Simulation summary

Within HSE12s, SrMg2Zn2Ge2 in R-3m is found to have a density of states within about 0.4 eV of the Fermi level of 0.176 states/eV per atom.
Within mBEEF, AsGa6N3P2 in Pm is found to have a density of states within about 0.4 eV of the Fermi level of 0.026 states/eV per atom.
Within HSE06, a neutral copper interstitial in Cu2MgSr in P63/mmc (periodic cell with 32 atoms) is found to have a density of states within about 0.4 eV of the Fermi level of 0.400 states/eV per atom.
Within AM05, neutral niobium on the titanium site (site 1 of 3) in NbRu6Ta2Ti3 in P4mm (periodic cell with 24 atoms) is found to have a density of states within about 0.4 eV of the Fermi level of 1.144 states/eV per atom.
Ir4Mo5Pt2W in Pmm2 was studied in r2SCAN+SOC, where its density of states within about 0.4 eV of the Fermi level equals 0.624 states/eV per atom.
Neutral carbon in an interstitial position in ordered ScSe0.5S0.5 in R3m (periodic cell with 52 atoms) was studied in r2SCAN+D3(BJ) (remark: doubtful: the average over energy may be far from the value at the Fermi level itself, and can even change the other way), where its density of states within about 0.4 eV of the Fermi level equals 0.305 states/eV per atom.
Within optB88-vdW, a neutral missing silver atom (site 1 of 2) in Ag4Zn3 in I4/mmm (periodic cell with 35 atoms) (remark: doubtful) is found to have a density of states within about 0.4 eV of the Fermi level of 0.284 states/eV per atom.
Within HSE06, C3N2Ti6 in C2/m is found to have a density of states within about 0.4 eV of the Fermi level of 0.285 states/eV per atom.
Within PBEsol, a neutral missing molybdenum atom in Mo2Si6Ta in C222 (periodic cell with 36 atoms) is found to have a density of states within about 0.4 eV of the Fermi level of 0.311 states/eV per atom.
A neutral missing tantalum atom (site 1 of 2) in N5Ta3V2 in P-6m2 (periodic cell with 40 atoms) was studied in r2SCAN+SOC, where its density of states within about 0.4 eV of the Fermi level equals 0.191 states/eV per atom.
Cl substituting for B in ScMnFeB2 in I-4m2 (10% Cl) was studied in LDA, where its density of states within about 0.4 eV of the Fermi level equals 0.608 states/eV per atom, its spin polarisation near the Fermi level equals 4.56 %, its net spin moment of the cell equals 14.36 μB and its largest spin moment on one atom equals 1.879 μB.
Ruthenium incorporated on the iridium sublattice in IrNiV6 in Pm-3 (1 out of 4) was studied in GAM, where its density of states within about 0.4 eV of the Fermi level equals 1.073 states/eV per atom.
Indium incorporated on the germanium sublattice (site 1 of 3) in Cu3Ge4La2Mn in C222 (1 out of 12) was studied in HSE06, where its density of states within about 0.4 eV of the Fermi level equals 0.234 states/eV per atom, its spin polarisation near the Fermi level equals 19.58 % and its largest spin moment on one atom equals 4.223 μB.
Zinc incorporated on the gallium sublattice in FeGa2Ni in P4/mmm (1 out of 16) was studied in PBEsol, where its density of states within about 0.4 eV of the Fermi level equals 0.555 states/eV per atom.
A neutral missing zinc atom (site 3 of 3) in Au4ScZn3 in P4/mmm (periodic cell with 32 atoms) was studied in r2SCAN+SOC, where its density of states within about 0.4 eV of the Fermi level equals 0.359 states/eV per atom.
Scandium incorporated on the aluminum sublattice in Al2NiO4 in I41/amd (1 out of 8) was studied in PBEsol, where its density of states within about 0.4 eV of the Fermi level equals 0.390 states/eV per atom, its spin polarisation near the Fermi level equals -99.86 %, its net spin moment of the cell equals 8 μB and its largest spin moment on one atom equals 1.544 μB.
Ruthenium incorporated on the manganese sublattice in Cu2Sb-type AlGeMn (1 out of 8) was studied in HSE06, where its density of states within about 0.4 eV of the Fermi level equals 0.292 states/eV per atom, its spin polarisation near the Fermi level equals -20.78 %, its net spin moment of the cell equals 22.93 μB and its largest spin moment on one atom equals 3.574 μB.
Within optB88-vdW, a neutral missing strontium atom in Mg6Sn2Sr in P4/mmm (periodic cell with 36 atoms) is found to have a density of states within about 0.4 eV of the Fermi level of 0.358 states/eV per atom.
Within HSE06, nickel incorporated on the copper sublattice in CuHfPt6 in P4/mmm (1 out of 4) is found to have a density of states within about 0.4 eV of the Fermi level of 0.533 states/eV per atom, a spin polarisation near the Fermi level of -3.74 % and a largest spin moment on one atom of 1.568 μB.
Chlorine incorporated on the selenium sublattice (next to 6 La) in La4Se5Y in I4/mmm (1 out of 25) was studied in LDA, where its density of states within about 0.4 eV of the Fermi level equals 0.515 states/eV per atom.
Within r2SCAN, a neutral missing yttrium atom (3-fold site) in Se2Y3 in R-3m (periodic cell with 35 atoms) is found to have a density of states within about 0.4 eV of the Fermi level of 0.693 states/eV per atom.
Within WC, MoN5TaW3 in P3m1 is found to have a density of states within about 0.4 eV of the Fermi level of 0.457 states/eV per atom.
Within HSE06, Au5CaGe2 in Immm is found to have a density of states within about 0.4 eV of the Fermi level of 0.270 states/eV per atom.
Within r2SCAN, a neutral missing zinc atom in GaZn2 in I4/mmm (periodic cell with 27 atoms) (remark: doubtful) is found to have a density of states within about 0.4 eV of the Fermi level of 0.252 states/eV per atom.
A neutral Te vacancy (site 4 of 4) in PtSeTe in P3m1 (36-atom cell) was studied in HSE06, where its density of states within about 0.4 eV of the Fermi level equals 0.275 states/eV per atom.
A neutral missing strontium atom in Al4Au3SbSr2 in P-4m2 (periodic cell with 30 atoms) was studied in MS1, where its density of states within about 0.4 eV of the Fermi level equals 0.416 states/eV per atom.
In2Ga13Al9N15P9 in P31m (far pair) was studied in LDA, where its density of states within about 0.4 eV of the Fermi level equals 0.074 states/eV per atom.
Within HSE06, cobalt incorporated on the copper sublattice (next to 2 Al, 6 Cu, 2 Nb and 2 Ta) in Al3Cu3NbTa in P4mm (1 out of 12) is found to have a density of states within about 0.4 eV of the Fermi level of 0.421 states/eV per atom.
ordered SrMg0.25Zn0.75 in Pmm2 was studied in BEEF-vdW, where its density of states within about 0.4 eV of the Fermi level equals 0.920 states/eV per atom.
Titanium incorporated on the chromium sublattice in C11b AlCr2 in I4/mmm (1 out of 18) was studied in LDA, where its density of states within about 0.4 eV of the Fermi level equals 0.802 states/eV per atom.
Vanadium incorporated on the titanium sublattice in AlCu2Ti in Fm-3m (dopant: V, 25%) was studied in PBEsol+SOC, where its density of states within about 0.4 eV of the Fermi level equals 0.552 states/eV per atom, its largest spin moment on one atom equals 1.624 μB and its largest orbital moment on one atom, in size equals 0.033 μB.
Within MGGAC, NbWMo6 in P4/mmm is found to have a density of states within about 0.4 eV of the Fermi level of 0.485 states/eV per atom.